We ran DD-PBE0 on HSE06 geometries on zinc replacing aluminum neighboring zinc replacing aluminum in alpha-alumina [R-3c] (charge +1, spin 3/2, about C1 symmetry, nucleus: Al with 6 O at 1.83 to 1.98 Å, 1.95 Å from the atom with the most spin) (remark: the ground state is unsure) and found that its ²⁷Al quadrupolar coupling constant is 3.25 MHz and its Voronoi spin population of the atom is -0.013 electrons.